DFT results

Within r²SCAN, from the elastic constants, K3Y(BO3)2 (No. 58) is found to have a polycrystalline P-wave velocity V_P of 5.86 km/s, a transverse elastic wave velocity v_t of the polycrystalline material of 2.60 km/s and a θ_D from the elastic constants C_ij of 277 K.

Within r2SCAN, the (102) surface plane of CoPdSn4 (No. 123) is found to have a work function φ of 4.36 eV.

Within r2SCAN, the (111) surface of YPd3S4 (Pm-3n) is found to have a work function φ of 4.70 eV.

langasite-type STGS was studied in r2SCAN, where its formation enthalpy equals -2.92 eV atom⁻¹.

Within r2SCAN, Cs2Mg5Ga3 (No. 139) is found to have a total magnetic moment per atom of 0.00 μ_B/atom.

Within r²SCAN+U, MgFeGaO4 (No. 91) is found to have a bulk modulus B of 191 GPa.

Na3AlAs2 (No. 72) (temperature: 300, carriers: electrons, doping: 19) was studied in phonons at Γ and the response to a field (r²SCAN+rVV10), where its static dielectric constant ε_s (AMSET input) equals 14.2 and its effective polar optical phonon energy equals 22 meV.

Pb3Zn3WO6(PO4)2 (P321) was studied in r²SCANh, where its calculated lowest direct bandgap equals 4.43 eV, its bandgap calculated with spin–orbit coupling (SOC) equals 4.24 eV, its ρ equals 6.79 g/cm^3 and its energy above the lowest-energy combination of other phases equals -4 meV/atom.

The (010) surface of NaPH2 (C2/c) was studied in r²SCAN+rVV10, where its surface formation energy equals 0.19 J/m^2.

Within r2SCAN, BaVO3 (No. 221) is found to have a ρ of 6.44 g/cm^3, an energy above the lowest-energy combination of other phases of 79 meV/atom, an E_coh of 6.00 eV atom⁻¹ and a DOS(E_F) of 0.30 per eV per atom.

Within r2SCAN, Cd3Hf2O7 (No. 36) is found to have a κ_L along a at 300 K (BTE, r2SCAN) of 2.54 W/mK, a b-axis κ_l at T = 300 K obtained by solving the BTE with the r²SCAN functional of 2.91 W/mK, a lattice thermal conductivity κ_L in the c direction at 300 K from the phonon BTE with the r2SCAN functional of 2.92 W/mK, a thermal-conductivity-weighted median phonon mean free path at 300 K from r2SCAN BTE calculations of 21.2 nm, an average LTC at 300 K excluding isotope scattering, from r2SCAN Boltzmann transport calculations of 2.80 W/mK and a four-phonon scattering fraction for heat-carrying modes at 300 K from the Boltzmann transport equation with r2SCAN of 20.6 %.

In the lab, EuB2O4 (Pbcn) shows a density of 4.61 g/cm³. Within r2SCAN, alpha-europium(II) metaborate is found to have a ρ of 4.62 g/cm^3, an energy above the lowest-energy combination of other phases of 11 meV/atom and an E_coh of 6.57 eV atom⁻¹.